First-principles data

Crystal, Symmetry, Method, Remark, Energy of mixing from Al6P2As3Sb and In6P2As3Sb in the Cm structure [meV/atom]
Al2In4P2As3Sb, P1, DFT (PBEsol), doubtful: it includes the strain energy of another functional's geometry, -3.762